Simulation summary

PBEsol on HSE06 geometries gives the As–vacancy complex (As_Si–v_Si) in 4H-silicon carbide (4H polytype, charge -1, spin 1, on the quasi-cubic site of Si and the quasi-cubic site of Si, about C1 symmetry, nucleus: C with 3 Si at 1.83 to 1.84 Å, with the most spin) an isotropic ¹³C hyperfine coupling a of 46.0 MHz, an axial ¹³C hyperfine coupling b (A∥ = a + 2b) of 24.5 MHz and a net spin on the atom (in its Voronoi cell) of 0.573 electrons.